Computed values

Crystal; Symmetry; Case; Theory; Remark; Result; lab value
SnSiO4; P2; P = 3 GPa; HSE06@PBE; -; calculated direct band gap 4.086 eV; -
TaWC; P3m1; -; PET-OMat-S (machine-learned potential); -; lowest zone-centre optic mode frequency (negative when imaginary) 117.5 cm-1; -
titanium aluminide; P4/nmm; -; rSCAN; -; atomic volume 16.3 Å3/atom; -
InAl3SbAs3; Cm; -; GW (G0W0 from PBE); -; calculated bandgap energy 1.51 eV; -
Re2S3Te; Pmn2_1; -; rev-vdW-DF2; -; "density 8.433 g/cm³; mean nearest-neighbour (NN) spacing 2.444 Å; a-axis lattice constant 3.288 Å; lattice constant b 12.95 Å; lattice parameter c 5.516 Å; avg. NN distance at the Re site (6 neighbors) 2.489 Å"; -
lanthanum copper oxyselenide; P4/nmm; constrained to the LaCuOTe lattice; HSE06 hybrid DFT; -; calculated bandgap energy 2.11 eV; unstrained LaCuOSe (ZrCuSiAs type, P4/nmm): band gap 2.8 eV
gallium phosphate; C222_1; -; DFT (PBEsol); -; direction-averaged hole mass m_h (harmonic mean) 3.621 m_0; -
ZrTa4C5; R-3m; -3% biaxial strain in the (0001) plane, other dimensions held; DFT (PBE); -; "mean nearest-neighbour (NN) spacing 2.204 Å; d_min(Zr–first shell) 2.276 Å; maximum distance from Zr to its first-shell neighbors 2.276 Å"; -
lanthanum lutetium oxide; P2_1/m; -; MACE-MPA-0 (machine-learned potential); -; atomic volume 14.6 Å3/atom; -
Mn4Ni3Pd; Im-3m; (111) biaxial strain, ε = +1%; SevenNet-0 (machine-learned potential); -; "energy relative to the unstrained structure 1.993 meV per atom; mean in-plane normal stress in the tension-positive convention 2.353 GPa"; -
HZO; Pc; (010) biaxial strain, ε = +1.5%; DFT (PBE); -; atomic volume 11.7 Å3/atom; -
W2MoO6; P3m1; -; rVV10; without LO-TO splitting; maximum zone-center phonon frequency (no LO-TO splitting) 697 cm-1; -
PdCoB; Fmmm; -; DFT (PBE); -; formation energy 0.01 eV per atom; -
TiSiN2O; P2_1; (001) biaxial strain, ε = +4.5%; r2SCAN meta-GGA; -; "a-axis lattice constant 5.838 Å; lattice constant b 5.246 Å; lattice parameter c 5.467 Å; density 2.717 g/cm³; mean nearest-neighbour (NN) spacing 1.728 Å; d_min(Si–first shell) 1.647 Å"; -
ZrTiMo2Si4; Pmm2; uniaxially strained by -2% along [001]; r2SCAN meta-GGA; -; "density of states within about 0.2 eV of the Fermi energy 0.510 states/eV per atom; tension-positive uniaxial stress -2.554 GPa"; -
Al3GaSb2As2; Cmm2; (001) biaxial strain, ε = +2.4%; PET-OMAD-S (machine-learned potential); -; "energy relative to the unstrained structure 7.683 meV per atom; mean in-plane normal stress in the tension-positive convention 1.911 GPa"; -